DFT results

Compound; Space group; Case; Functional; Remark; Result
alpha-Al2O3; R-3c; Ge on Al's site next to a vacancy of O, in its lowest form at each charge; hybrid DFT (HSE06); "the supercell may bias an open shell's anisotropy; not checked against measurements"; "ε(0/-1) − E_VBM at ΔV/V = -1.5% (hydrostatic) 6.111 eV; ε(0/-1) − E_VBM at ΔV/V = +1.5% (hydrostatic) 5.925 eV; ε(0/-1) − E_VBM at +2% biaxial (001) strain 5.580 eV; Fermi level above E_V at which the stable charge state changes between 0 and -1, for the lowest-energy defect orientation at -1% strain under uniaxial stress along [100] 6.081 eV; Fermi level above E_V at which the stable charge state changes between 0 and -1, for the lowest-energy defect orientation at +1% strain under uniaxial stress along [100] 5.947 eV"
wurtzite AlN; P6_3mc; Zr_{Al}–H_{i}, lowest formation energy configuration for each q; hybrid DFT (HSE06); "the pair may not be bound; not checked against measurements"; "ε(+2/0) − E_VBM at ΔV/V = -1.5% (hydrostatic) 2.416 eV; ε(+2/0) − E_VBM at ΔV/V = +1.5% (hydrostatic) 2.400 eV; ε(+2/0) − E_VBM at -2% biaxial (001) strain 2.560 eV; ε(+2/0) − E_VBM at +2% biaxial (001) strain 2.247 eV; Fermi level above E_V at which the stable charge state changes between +2 and 0, for the lowest-energy defect orientation at -1% strain under uniaxial stress along [100] 2.429 eV; Fermi level above E_V at which the stable charge state changes between +2 and 0, for the lowest-energy defect orientation at +1% strain under uniaxial stress along [100] 2.373 eV"
beta-Si3N4; -; Al_{Si}–O_{i}, lowest formation energy configuration for each q; hybrid DFT (HSE06); "the supercell may bias an open shell's anisotropy; not checked against measurements"; "ε(0/-1) − E_VBM at ΔV/V = -1.5% (hydrostatic) 0.700 eV; ε(0/-1) − E_VBM at ΔV/V = +1.5% (hydrostatic) 0.711 eV; ε(0/-1) − E_VBM at -2% biaxial (001) strain 0.632 eV; ε(0/-1) − E_VBM at +2% biaxial (001) strain 0.759 eV; Fermi level above E_V at which the stable charge state changes between 0 and -1, for the lowest-energy defect orientation at -1% strain under uniaxial stress along [100] 0.674 eV; Fermi level above E_V at which the stable charge state changes between 0 and -1, for the lowest-energy defect orientation at +1% strain under uniaxial stress along [100] 0.665 eV"
indium gallium zinc oxide InGaZnO4; P2/m; Co_{Ga}, cation-ordered cell, minimum-energy defect configuration for every charge state; hybrid DFT (HSE06); "the supercell may bias an open shell's anisotropy; not checked against measurements"; "ε(0/-1) − E_VBM at ΔV/V = -1.5% (hydrostatic) 2.133 eV; ε(0/-1) − E_VBM at ΔV/V = +1.5% (hydrostatic) 2.074 eV; ε(0/-1) − E_VBM at -2% biaxial (001) strain 2.299 eV; ε(0/-1) − E_VBM at +2% biaxial (001) strain 1.923 eV; (0/-1) charge transition level above the VBM at -1% strain under uniaxial stress along [100] 2.126 eV; (0/-1) charge transition level above the VBM at +1% strain under uniaxial stress along [100] 2.084 eV"
monoclinic HfO2; P21/c; C on O's site, in its lowest form at each charge; hybrid DFT (HSE06); "the supercell may bias an open shell's anisotropy; not checked against measurements"; "ε(+3/+1) − E_VBM at ΔV/V = -1.5% (hydrostatic) 2.917 eV; ε(+3/+1) − E_VBM at ΔV/V = +1.5% (hydrostatic) 2.874 eV; ε(+3/+1) − E_VBM at -2% biaxial (001) strain 2.973 eV; ε(+3/+1) − E_VBM at +2% biaxial (001) strain 2.873 eV; (+3/+1) charge transition level above the VBM at -1% strain under uniaxial stress along [100] 2.917 eV; (+3/+1) charge transition level above the VBM at +1% strain under uniaxial stress along [100] 2.849 eV"
4H-SiC; P6_3mc; B_{C}–O_{i}, lowest formation energy configuration for each q; hybrid DFT (HSE06); not checked against measurements; "ε(+1/-1) − E_VBM at ΔV/V = -1.5% (hydrostatic) 1.848 eV; ε(+1/-1) − E_VBM at ΔV/V = +1.5% (hydrostatic) 1.803 eV; ε(+1/-1) − E_VBM at -2% biaxial (001) strain 1.842 eV; ε(+1/-1) − E_VBM at +2% biaxial (001) strain 1.657 eV; Fermi level above E_V at which the stable charge state changes between +1 and -1, for the lowest-energy defect orientation at -1% strain under uniaxial stress along [100] 1.737 eV; Fermi level above E_V at which the stable charge state changes between +1 and -1, for the lowest-energy defect orientation at +1% strain under uniaxial stress along [100] 1.756 eV"
monoclinic ZrO2; P2_1/c; Rh_{Zr}, lowest formation energy configuration for each q; hybrid DFT (HSE06); "the supercell may bias an open shell's anisotropy; not checked against measurements"; "ε(0/-1) − E_VBM at ΔV/V = -1.5% (hydrostatic) 1.838 eV; ε(0/-1) − E_VBM at ΔV/V = +1.5% (hydrostatic) 1.796 eV; ε(0/-1) − E_VBM at -2% biaxial (001) strain 2.055 eV; ε(0/-1) − E_VBM at +2% biaxial (001) strain 1.683 eV; (0/-1) charge transition level above the VBM at -1% strain under uniaxial stress along [100] 1.856 eV; (0/-1) charge transition level above the VBM at +1% strain under uniaxial stress along [100] 1.766 eV"